When Al2B4N3P3 [#21] (-1.5% [100] uniaxial strain) is calculated with PET-OMat-S (machine-learned potential), the orientation-averaged phonon thermal conductivity at 300 K is 27.01 W/(m K) and the isotopically pure lattice thermal conductivity κ_pure at 300 K, averaged over x, y and z is 27.29 W/(m K). We ran DFT-HSE06 on WPtNi [#129] (remark: doubtful: the run may have ended in a false, metastable or unconverged electronic or spin state) and found that its min. optical phonon freq. at Γ (imag. as negative) is 56.52 cm⁻¹. When MoPt3 [#59] is calculated with DFT-HSE06, the cell volume per atom is 15 A^3/atom. We ran DFT-HSE06 on AuAlSe2 [#122] and found that its computed E_g^dir is 1.154 eV. We ran TPSS on YNi2Al3 [#191] and found that its heat of formation is -0.6 eV atom⁻¹. When SbS2 [#12] (under biaxial strain of -1% in the (001) plane) is calculated with PET-MAD-S 1.6+D3(BJ) (machine-learned potential), the E_strain is 1.358 meV/atom and the mean biaxial stress (tension positive) is -0.956 GPa. When GaAl2N3 [I-4m2] (-4.5% uniaxial strain along [001], other dimensions held) is calculated with DFT-PBEsol, the E_strain is 19.29 meV/atom and the axial stress under uniaxial loading (tensile positive) is -12.69 GPa. We ran DFT-r2SCAN on Cs2Ga2BiAsO [#8] and found that its electron effective mass is 0.26 m_0.